{"formula": "the reactant complex of the gas-phase protolysis Zn(C2H5)(OH) + H2O → Zn(OH)2 + C2H6", "case": "singlet", "xc": "ωB97X-D3(BJ)", "r(H–C) for the bond made in the reaction [Å]": 4.01, "H-C Mayer bond order (bond formed by the reaction)": 0.00}
{"formula": "TS of the silylation W(CH3)6(g) + SiH4(g) → W(SiH3)(CH3)5(g) + CH4(g)", "case": "on the singlet surface", "xc": "ωB97X-D3(BJ)", "length of the developing hydrogen–carbon bond [Å]": 1.56, "Mayer bond order of the developing hydrogen–carbon bond": 0.27}
{"formula": "product complex of the gas-phase reaction CoCp2 + C6H5OH → Co(OC6H5)Cp + CpH", "case": "doublet; second reactant: a molecular model of a phenolic hydroxyl; surface modeled: an oxidised carbon mask, or a resist", "xc": "ωB97X-D3(BJ)", "r(H–C) for the bond made in the reaction [Å]": 1.10, "H-C Mayer bond order (bond formed by the reaction)": 0.92}
{"formula": "transition state for the gas-phase protolysis reaction Ta(CH3)3Cl2 + CH3SH → Ta(CH3S)(CH3)2Cl2 + CH4", "case": "on the singlet surface", "xc": "ωB97X-D3(BJ)", "length of the developing hydrogen–carbon bond [Å]": 1.50, "Mayer bond order of the developing hydrogen–carbon bond": 0.28}
{"formula": "the transition state of the gas-phase protolysis Ni(CH2CHCH2)Cp + (CH3)3CNH2 → Ni((CH3)3CNH)Cp + CH3CHCH2", "case": "triplet path", "xc": "ωB97X-D3(BJ)", "length of the developing hydrogen–carbon bond [Å]": 1.34, "Mayer bond order of the developing hydrogen–carbon bond": 0.63}
{"formula": "product complex of the gas-phase silylation Ni(EtCp)2 + SiH4 → Ni(EtCp)(SiH3) + EtCpH", "case": "triplet; EtCpH: 1-ethylcyclopentadiene", "xc": "ωB97X-D3(BJ)", "r(H–C) for the bond made in the reaction [Å]": 1.10, "H-C Mayer bond order (bond formed by the reaction)": 0.91}
{"formula": "the transition state of the gas-phase protolysis WH2Cp2 + PH3 → WH2(PH2)Cp + CpH", "case": "singlet path, step 1 of 2", "xc": "ωB97X-D3(BJ)", "r(H–C) for the bond made in the reaction [Å]": 2.19, "H-C Mayer bond order (bond formed by the reaction)": 0.06}
{"formula": "the transition state of the gas-phase protolysis AlH(CH3)(OH) + H2O → AlH(OH)2 + CH4", "case": "singlet path", "xc": "ωB97X-D3(BJ)", "length of the developing hydrogen–carbon bond [Å]": 1.48, "Mayer bond order of the developing hydrogen–carbon bond": 0.37}
{"formula": "the reactant complex of the gas-phase protolysis Al(C2H5)3 + CH3C(O)OH → Al(CH3C(O)O)(C2H5)2 + C2H6", "case": "singlet", "xc": "ωB97X-D3(BJ)", "r(H–C) for the bond made in the reaction [Å]": 1.96, "H-C Mayer bond order (bond formed by the reaction)": 0.10}
{"formula": "the product complex of the gas-phase silylation Sc(Me-amd)Cp2 + SiH4 → Sc(Me-amd)(SiH3)Cp + CpH", "case": "singlet; Me-amd: N,N'-dimethylacetamidinate", "xc": "ωB97X-D3(BJ)", "r(H–C) for the bond made in the reaction [Å]": 1.11, "H-C Mayer bond order (bond formed by the reaction)": 0.90}
{"formula": "the transition state of the gas-phase protolysis Pt(CH3)3Cp + HBr → Pt(CH3)2CpBr + CH4", "case": "singlet path, step 1 of 2", "xc": "ωB97X-D3(BJ)", "r(H–C) for the bond made in the reaction [Å]": 1.32, "H-C Mayer bond order (bond formed by the reaction)": 0.46}
{"formula": "gas-phase silylation Mo(CH2CHCH2)Cp(CO)2 + SiH2Cl2 → Mo(SiHCl2)Cp(CO)2 + CH3CHCH2", "xc": "ωB97X-D3(BJ)", "newly formed H–C bond distance in product 2 [Å]": 1.10, "H–C Mayer bond order in the second product (new bond)": 0.96}
{"formula": "reactant complex of the gas-phase reaction Ru(C2H5)Cp(CO)2 + Si(NH2)(OSiH3)3 → Ru(NHSi(OSiH3)3)Cp(CO)2 + C2H6", "case": "singlet; second reactant: a molecular model of an amino group on oxide; surface modeled: silicon oxynitride", "xc": "ωB97X-D3(BJ)", "r(H–C) for the bond made in the reaction [Å]": 3.39, "H-C Mayer bond order (bond formed by the reaction)": 0.00}
{"formula": "product complex of the gas-phase protolysis Ni(CH2CHCH2)Cp + PH3 → Ni(CH2CHCH2)(PH2) + CpH", "case": "singlet state", "xc": "ωB97X-D3(BJ)", "r(H–C) for the bond made in the reaction [Å]": 1.10, "H-C Mayer bond order (bond formed by the reaction)": 0.92}
{"formula": "intermediate of the gas-phase protolysis Co(EtCp)2 + HI → Co(EtCp)I + EtCpH", "case": "doublet, whose only reacting bonds are the old Co-C and the new H-C; EtCpH: 1-ethylcyclopentadiene", "xc": "ωB97X-D3(BJ)", "r(H–C) for the bond made in the reaction [Å]": 1.13, "H-C Mayer bond order (bond formed by the reaction)": 0.81}
{"formula": "transition state of the gas-phase protolysis Sc(Me-amd)Cp2 + CH3OH → Sc(Me-amd)(CH3O)Cp + CpH", "case": "singlet path; Me-amd: N,N'-dimethylacetamidinate", "xc": "ωB97X-D3(BJ)", "length of the developing hydrogen–carbon bond [Å]": 1.32, "Mayer bond order of the developing hydrogen–carbon bond": 0.56}